Calculated properties

crystal & space group & case & theory & remark & QTAIM atomic charge of Al in the ground state [e] & Al Bader charge variation ΔQ with respect to the perfect lattice [e] \\
\hline
α-alumina & R$\bar{3}$c, no. 167 & vacant oxygen site next to a vacant oxygen site, charge +2, atom: Al with 4 O at 1.82 to 1.96 Å, 1.9 Å from the defect & r2SCAN & the vacancy's electrons may be shared out unevenly & 1.79 & -0.72 \\